{"formula": "wurtzite MgTe", "sg": "P6_3mc", "case": "Mg-site Re, 1 in 24", "xc": "PBEsol", "substitutional energy [eV]": 6.08}
{"formula": "(010)-oriented orthorhombic Cu2GeSe3 surface", "case": "17.5 Å film", "xc": "PET-MAD-S 1.6 (machine-learned potential)", "surface formation energy [J/m2]": 0.30}
{"formula": "YLiCs2I6", "sg": "Fm-3m", "case": "neutral Li-site vacancy, 40-atom cell, from the pure elements", "xc": "PBEsol", "defect formation enthalpy ΔHf [eV]": 2.92}
{"formula": "(010)-oriented Zn2SrCs2S4 surface", "sg": "C2/m", "case": "8.1 Å film", "xc": "HSE06", "remark": "doubtful: it includes the strain energy of another functional's geometry", "surface formation energy [J/m2]": 0.49}
{"formula": "Sc3C2Sb", "sg": "P63/mmc", "case": "neutral C vacancy, 36-atom cell, from the pure elements", "xc": "PET-OMat-S (machine-learned potential)", "defect formation enthalpy ΔHf [eV]": 0.17}
{"formula": "MnRh5In4", "sg": "P4/mmm", "case": "(101) surface, 6.2 Å film", "xc": "r2SCAN", "N(E) within ~0.2 eV of EF [states/eV per atom]": 0.471, "spin polarization near the Fermi level [%]": 16.45, "highest spin moment of any atom [μB]": 3.994}
{"formula": "ZrScMg", "sg": "I4mm", "xc": "HSE06", "calculated Eg [eV]": 0.00}
{"formula": "(110)-oriented BiRuSc2 surface", "sg": "P4/mmm", "case": "9.2 Å film", "xc": "EV93", "remark": "doubtful", "N(E) within ~0.2 eV of EF [states/eV per atom]": 0.781}
{"formula": "InSc2S", "sg": "R3m", "xc": "r2SCAN", "calculated Eg [eV]": 0.00}
{"formula": "(110)-oriented ordered Hf0.5Ti0.5Se2 surface", "sg": "Imma", "case": "7.7 Å film", "xc": "HSE06", "valence band maximum below the vacuum level [eV]": 5.90}
{"formula": "VPt5Ni6", "sg": "Immm", "case": "(001) surface, 11.3 Å film", "xc": "HISS", "remark": "doubtful: it includes the strain energy of another functional's geometry", "surface formation energy [J/m2]": 2.05}
{"formula": "ZrTiCu2Si4", "sg": "P4mm", "case": "neutral Si-on-Cu antisite, 32-atom cell", "xc": "MS-B86bl", "N(E) within ~0.4 eV of EF [states/eV per atom]": 0.253}
{"formula": "GeCu2O4", "sg": "C2/c", "case": "Nb substituting for Ge, 1 in 4", "xc": "r2SCAN", "remark": "doubtful", "total magnetization of the cell [μB]": 0.000, "highest spin moment of any atom [μB]": 0.622}
{"formula": "(100)-oriented BiIrSe surface", "sg": "P2_1/c", "case": "12.7 Å film", "xc": "PET-MAD-S 1.6 (machine-learned potential)", "surface formation energy [J/m2]": 0.98}
{"formula": "orthorhombic TaLaO4", "case": "Ta-site Pd, 12.5% Pd", "xc": "Hartree-Fock", "remark": "doubtful: the cells may be in different spin or electronic states, so their differences needn't come from the stated change", "highest spin moment of any atom [μB]": 0.913}
{"formula": "(110)-oriented Pd2ZrSr surface", "sg": "P4/mmm", "case": "9.6 Å film", "xc": "HISS", "remark": "doubtful: it includes the strain energy of another functional's geometry", "surface formation energy [J/m2]": 0.83}
{"formula": "L12 Pd3V", "case": "vanadium-site Ag, 1 in 8", "xc": "r2SCAN", "substitutional energy [eV]": 0.55}
{"formula": "(010)-oriented IrSbS surface", "sg": "Pca2_1", "case": "6.0 Å film", "xc": "r²SCAN+rVV10", "surface formation energy [J/m2]": 1.75}
{"formula": "IrCoCr2C", "sg": "C2/m", "xc": "PBEsol+DMFT", "largest lasting magnetic moment of any d shell in the paramagnetic regime [μB]": 0.322, "largest instantaneous d-shell moment m_inst [μB]": 1.899, "quasiparticle mass enhancement factor m*/mb": 1.339}
{"formula": "V4C2Si", "sg": "Cmcm", "case": "neutral vanadium-site vacancy (3-fold site), 42-atom cell, from the pure elements", "xc": "r2SCAN", "defect formation enthalpy ΔHf [eV]": 3.34}
{"formula": "(100)-oriented RhLaNP surface", "sg": "P4/nmm", "case": "5.8 Å film", "xc": "mBEEF", "remark": "doubtful: it includes the strain energy of another functional's geometry", "surface formation energy [J/m2]": 1.34}
{"formula": "(11-20)-oriented Cu2UAs2 surface", "sg": "P-3m1", "case": "4.0 Å film", "xc": "r2SCAN", "magnetic moment per atom [μB/atom]": 0.46}
{"formula": "(100)-oriented Ag2Cs3Cl3Br2 surface", "sg": "I4/mmm", "case": "5.1 Å film", "xc": "HISS", "valence band maximum below the vacuum level [eV]": 6.67}
{"formula": "(001)-oriented InPdMg3 surface", "sg": "C2/m", "case": "8.7 Å film", "xc": "SCAN+rVV10", "E_vac − EF [eV]": 4.15}
{"formula": "CoFe7", "sg": "Pmmm", "case": "neutral Co-site vacancy, 32-atom cell, Co-rich", "xc": "r2SCAN", "defect formation enthalpy ΔHf [eV]": 2.52}
{"formula": "BiCuSr", "sg": "P-6m2", "case": "Bi-site Sn, 1 in 8", "xc": "r²SCAN+rVV10+SOC", "remark": "doubtful", "N(E) within ~0.4 eV of EF [states/eV per atom]": 0.273}
{"formula": "(110)-oriented Ni5V surface", "sg": "C2/m", "case": "9.4 Å film", "xc": "PBEsol", "E_vac − EF [eV]": 4.91}
{"formula": "W7Mo5", "sg": "C2/m", "case": "(100) surface, 6.7 Å film", "xc": "HSE12s", "calculated Eg [eV]": 0.00}
{"formula": "In2Cu2Sb", "sg": "C2/m", "xc": "PBEsol", "N(E) within ~0.4 eV of EF [states/eV per atom]": 0.401}
{"formula": "ordered Cu2HgSi0.5Ge0.5S2Se2", "sg": "P1", "xc": "PBEsol+D3(BJ)", "remark": "doubtful: it includes the strain energy of another functional's geometry", "formation energy [eV atom⁻¹]": -0.30}
{"formula": "TiAg2MgS4", "sg": "I-4", "xc": "r2SCAN", "a [Å]": 5.741, "c lattice constant [Å]": 10.99, "density ρ [g cm⁻³]": 3.815, "⟨dNN⟩ [Å]": 2.368, "average nearest-neighbor distance around Ag (CN = 4) [Å]": 2.552}
{"formula": "Sc8Te3Se", "sg": "Amm2", "xc": "HSE06", "calculated Eg [eV]": 0.00}